the reaction Ru(CF3C(O)CC(CF3)O)(hfac)* → Ru(hfac)* + CF3C(O)CC(CF3)O* on Ru(0001), hfac: hexafluoroacetylacetonate / rev-vdW-DF2 (remark: this method puts whole depositions too far uphill) / reaction energy E<sub>rxn</sub>, non-interacting separate adsorbates: 0.27 eV
decomposition of surface-bound BCl<sub>2</sub> to surface-bound BCl and chlorine adatom on Mo(110) / rev-vdW-DF2 (remark: not checked against measurements) / reaction energy E<sub>rxn</sub>, non-interacting separate adsorbates: -1.14 eV